{"formula": "rutile TiO2 with 1 Mg for Ti and 2 interstitial H in 16 formula units", "case": "lowest arrangement found, stress-free, space group P1, the ideal rutile cell's axes a ≤ b, single domain at 0 K and fixed strain", "xc": "DFT-PBEsol", "remark": "the same calculation in r2SCAN+rVV10 missed its lab check; the rutile cell can't hold a distortion that may lower it; functionals disagree on whether it's polar; the cell is polar, so this may be a frozen ferroelectric's response; undoped rutile TiO2 comes out much too soft", "effective dielectric constant along the c axis over a ±1 MV/cm field range": 270, "change in c-axis polarization on applying 1 MV/cm along c with the stiffer polarity [μC cm⁻²]": 21.12, "energy-storage density W at E = 1 MV/cm (E ∥ c, stiffer polarity) [J/cm³]": 8.84, "field-induced polarization at 1 MV/cm along c (softer field polarity) [μC cm⁻²]": 26.45, "c-axis energy storage density (ESD) at 1 MV/cm for the softer polarity [J/cm³]": 9.02}